DFT results

| formula | space group | case | theory | e²qQ/h for ⁶⁹Ga [MHz] | net spin within the atom's Voronoi cell [electrons] |
|---|---|---|---|---|---|
| wurtzite gallium mononitride | P63mc | Sc_Ga–V_Ga center, charge -2, spin 1/2, about C1 symmetry, nucleus: Ga with 4 N at 1.92 to 1.96 Å, 1.92 Å from the atom with the most spin, the higher in isotropic coupling's size of 2 such | r2SCAN on HSE06 geometries | 13.7 | -0.006 |